According to r²SCAN+rVV10, an unsupported ultrathin film of rutile-phase TiO2 (P42/mnm) consisting of 6 cation planes parallel to (100) (clean surface) (remark: not checked against measurements) has a surface stress along the cell's 2.95 Å edge (positive if tensile) of 1.64 N/m, a surface stress perpendicular to the cell's 2.95 Å edge (positive if tensile) of -1.53 N/m and a magnitude of the shear surface stress along the cell's 2.95 Å edge of 0.06 N/m.